Calculated properties

Within AM05, Mg3Lu4Al (space group P4/mmm) (-1.2% biaxial strain in the (001) plane) is found to have a calculated energy gap of 0.00 eV. tetragonal Hg2PoTe (space group P4/mmm, no. 123) (+2% [110] uniaxial strain) was studied in PET-MAD-S 1.6 (machine-learned potential), where its atomic volume equals 29.5 A^3/atom.